First-principles data

With PBE, we obtain for an arsenic atom occupying a sulfur lattice site (site 6 of 6) in trigonal lithium scandium sulfide (LiScS2) (P3m1) (1 in 18) an a-axis lattice constant of 4.008 Å, a unit-cell edge length c of 19.55 Å, an average distance from the dopant site to its 3 nearest neighbors of 2.629 Å and a per-atom volume change ΔV/V0 of -0.030 %.

Calculations on a phosphorus atom occupying a sulfur lattice site (next to 3 Mo) in trigonal MoCrS2Se2 (P3m1) (12.5% P) with rev-vdW-DF2 yield an a-axis lattice constant of 3.199 Å, a unit-cell edge length c of 12.21 Å, an average distance from the dopant site to its 3 nearest neighbors of 2.413 Å and a per-atom volume change ΔV/V0 of -2.473 %.

Calculations on a chlorine atom occupying a selenium lattice site (site 4 of 4) in monoclinic Hf2ZrS2Se4 (Cm) (1 in 12) with r2SCAN+D3(BJ) yield an a-axis lattice constant of 13.83 Å, a b-axis lattice constant of 3.700 Å, a unit-cell edge length c of 8.837 Å, an average distance from the dopant site to its 3 nearest neighbors of 2.697 Å and a per-atom volume change ΔV/V0 of -0.738 %.

Calculations on monoclinic ordered In0.6Al0.4P (Cm) with PBE yield an a-axis lattice constant of 7.068 Å, a b-axis lattice constant of 4.081 Å and a unit-cell edge length c of 16.86 Å.

With PBEsol, we obtain for monoclinic ordered GaP0.8As0.2 (Cm) an a-axis lattice constant of 12.85 Å, a b-axis lattice constant of 3.879 Å and a unit-cell edge length c of 9.492 Å.

With PBE, we obtain for a germanium atom occupying a gallium lattice site in gallium phosphide (GaP) (1 in 16) an a-axis lattice constant of 5.522 Å, an average distance from the dopant site to its 4 nearest neighbors of 2.436 Å and a per-atom volume change ΔV/V0 of 0.964 %.

Calculations on tetragonal SnCSi6 (P-42m) with PBE yield an a-axis lattice constant of 5.382 Å and a unit-cell edge length c of 5.262 Å.

With PBE+D3(BJ), we obtain for rhombohedral ordered InSe0.5S0.5 (R3m) an a-axis lattice constant of 3.953 Å and a unit-cell edge length c of 24.45 Å.